Calculations on NaMgP (space group P4/nmm) with HSE yield a calculated least direct gap of 2.43 eV.
With HSE06+D3, we obtain for Sc2O2ClF (space group Pmmn) a calculated least direct gap of 6.05 eV, a density of 3.34 g/cm³ and an energy above competing phases of 45 meV/atom.
With r²SCAN, we obtain for orthorhombic BaCaThO₄ (space group Pmc2₁, No. 26) a calculated least direct gap of 3.79 eV.
With HSE, we obtain for Cs2SF6 (space group Fm-3m) a calculated least direct gap of 5.25 eV.